Calculated properties

Formula; Symmetry; System; Theory; Remark; Mean Fermi velocity [10⁵ m/s]
rhombohedral Ba2 Co1 Ga1; #160; [11-20] axis strained uniaxially by +1%; DFT (LDA); doubtful; 2.232
tetragonal Ag1 Cd2 Pt1; #123; -; rev-vdW-DF2; doubtful; 9.441
TaPd; P4/nmm; -1.5% biaxial strain in the (001) plane; DFT-PBEsol; doubtful; 4.540
tetragonal Cu1 Pd3; #139; -; DFT (LDA); -; 2.461
NiAs-type ScTe; -; (11-20) in-plane biaxial strain of -1%; HISS; doubtful; 5.072
orthorhombic Cu1 La1 Ni1 Sc1; #38; -; DFT-r2SCAN; doubtful; 3.181
orthorhombic Ag1 Sn1; #63; -; DFT-PBEsol; doubtful; 9.793
tetragonal Mg2 Ni1 Pd1; #123; -; rMS-RPBEl; doubtful; 6.072
beta-ZrSi; Cmcm; +2% biaxial strain in the (010) plane; DFT-r2SCAN; doubtful; 4.348
orthorhombic Ag1 Al3; #47; -; WC; doubtful; 11.52
orthorhombic Ag1 Ru1 W2; #65; -; DFT-r2SCAN; doubtful; 4.799
cubic Mo1 Pd1 Zr2; #225; -; MS2; doubtful; 4.335
MoGeO2; R-3m; -; rMS-RPBEl; -; 6.306
tetragonal Au1 Cd1 Ni2; #123; -; OFR2; -; 2.737
orthorhombic Al1 Cd1 In1 Sc1; #47; -; DFT (LDA); doubtful; 7.217
NbTa2Mo; F-43m; on the lattice of NbW2Mo; HISS; doubtful; 7.299